Calculated properties

O2 dissociation (O2* → 2 O*) on Ir(211) with 1.8 preadsorbed CH2CHCH2 per nm² (slab area 1.09 × 10⁻¹⁴ cm² per cell) was studied in RPBE//rev-vdW-DF2 (remark: no saddle was found on the path), where its barrier along the proposed path, relative to the adsorbed reactant equals 0.01 eV and its proposed-path E_max relative to infinitely separated product adsorbates equals 2.38 eV.